formula; system; method; remark; result
Zn2SnO4 (P4122) with Ta on 25% of the Sn sites (3.1×10²¹ cm⁻³); periodic array of neutral dopants, at the undoped r2SCAN lattice, no spin-orbit coupling; LAK on r2SCAN geometries; not checked against measurements; "EF − EC (rigid-band approximation, undoped host at the same electron concentration) 1.902 eV; electronic density of states at EF from the undoped band structure, rigidly filled with the same number of conduction electrons 3.5e+21 per eV per cm³"
an extra Zn atom in amorphous Ta3N5; charge +2, Fermi level at mid-gap, mean over cells' lowest sites; DD-PBE0 on r2SCAN geometries; "not checked against measurements; a learned potential made the glass"; formation energy with μ_Zn set to the energy of an isolated Zn atom -2.70 eV
reactant complex (RC) of the protolysis MoOCl4(g) + PH3(g) → MoO(PH2)Cl3(g) + HCl(g); 2S+1 = 1; ωB97X-D3(BJ); -; "S − ΣS(free reactants) at 298 K, 1 bar -141.7 J/(mol K); net Hirshfeld charge on the first reactant moiety -0.15 e"
near-interfacial V_O in an amorphous Y2O3/SiO2 bilayer, both layers amorphous; d = 2.7 Å from interface 1 into a-Y2O3, local coordination 4 × Y; TASK; "one site in one model; a metastable level in HSE06; a nearby site is lower; a lower state of another sort isn't counted; the same calculation in HSE06 missed its lab check"; +1/0 CTL referenced to the VBM of amorphous Y2O3 3.30 eV